SrMg<sub>3</sub>ZnO<sub>5</sub> (#8) by r2SCAN meta-GGA -> mean Mg–neighbor distance (5 nearest neighbors) 2.118 angstrom, mean Zn–neighbor distance (5 nearest neighbors) 2.092 angstrom